{"formula": "TiS₃", "sg": "P2₁/m", "case": "iridium replacing titanium, 1 in 8", "xc": "rVV10", "total spin magnetic moment of the cell [μ_B]": 1, "maximum site-projected spin moment [μ_B]": 0.247}
{"formula": "SrIrSi", "sg": "P2₁3", "case": "arsenic replacing silicon, 1 in 8", "xc": "r2SCAN", "unit cell dimension a [Å]": 6.487, "average distance from the impurity site to the 3 nearest atoms [Å]": 2.412, "atomic volume change ΔΩ/Ω_0 [%]": 0.303}
{"formula": "SrAl₂As₂(11-20) surface", "sg": "P6₃/mmc", "case": "4.0 Å film", "xc": "LDA", "conduction band minimum below the vacuum level [eV]": 3.02}
{"formula": "LaPtSi2", "sg": "Cmcm", "xc": "PBEsol", "D(E) averaged from about 0.4 eV below to about 0.4 eV above E_F [states/eV per atom]": 0.361}
{"formula": "Ta₂W₂S₃Se₅", "sg": "P3m1", "case": "neutral antisite selenium on the sulfur sublattice (site 2 of 3), 36-atom cell, from the pure elements", "xc": "r2SCAN", "remark": "doubtful: it includes the strain energy of another functional's geometry", "formation enthalpy [eV]": 0.39}
{"formula": "NiTa₂F₁₂", "sg": "P-1", "case": "two-dimensional (2D) nanosheet, 1 layer", "xc": "rVV10", "cleaving energy [J/m^2]": 0.27}
{"formula": "Ti₃Ta₃Si₄", "sg": "C2", "case": "neutral antisite titanium on the tantalum sublattice (6-fold site), 30-atom cell, from the pure elements", "xc": "PBEsol", "remark": "doubtful: it relaxed to a cell whose proportions differ from the given one's by over 8%", "formation enthalpy [eV]": -0.32}
{"formula": "AgIn₄Bi", "sg": "Pm", "xc": "HISS", "D(E) averaged from about 0.4 eV below to about 0.4 eV above E_F [states/eV per atom]": 0.353}